## 4H-SiC:Ge (P63mc, [Ge] = 1.0×10²¹ cm⁻³, 2.08% of C sites), periodically repeated neutral dopants, k site coordinated by 4 Si, r2SCAN lattice constants of the pristine host, site symmetry 3m, no SOC
r2SCAN results
remark: not checked against measurements; another form is close in energy, and other methods may prefer it
number of free carriers per dopant in the host's bands: 0.00